Computed values

Crystal; Case; Method; Remark; Initial-state contribution to the defect-induced Hf 4f binding-energy shift of an atom 2.5 Å from the defect's center [eV]; Initial-state contribution to the defect-induced O 1s binding-energy shift of an atom 2.6 Å from the defect's center [eV]; Initial-state contribution to the defect-induced O 1s binding-energy shift of an atom 2.8 Å from the defect's center [eV]; Initial-state contribution to the defect-induced O 1s binding-energy shift of an atom 3.0 Å from the defect's center [eV]; Initial-state contribution to the defect-induced O 1s binding-energy shift of an atom 3.1 Å from the defect's center [eV]; Initial-state O 1s core-level shift (CLS) in binding energy due to the defect for a single atom at 3.4 Å from its centre (lower in value of 2 inequivalent sites there) [eV]
amorphous HfO₂ on an amorphous Al₂O₃ substrate; "O vacancy (charge +2; 1.9 Å into the amorphous Al2O3 from the interface; nearest its centre are O at 1.8 Å, Al at 2.0 Å and O at 2.0 Å) in a stack"; PBEsol on HSE06 geometries; "atoms' shifts narrowly missed their lab check; one small model of the interface; includes a wider rearrangement of the stack"; 0.33; 0.81; 0.39; 0.91; 0.53; 0.00